bare wurtzite ZnO(10-10), surface Zn atom (bonded to 3 O, and to F of the adsorbate; 1.0 Å below the adsorbate-free surface's top heavy atom; one of 3 alike) beside reacted MoF6 (split into F5MoO (with O from the slab, on Zn) and F (on Zn)), coverage 0.75 per nm² by HSE06 ΔSCF on r2SCAN+rVV10 geometries (remark: its lab check passed, but had no case like this; other products may be lower) => ΔEB(Zn 2p3/2) relative to the substrate line 0.23 eV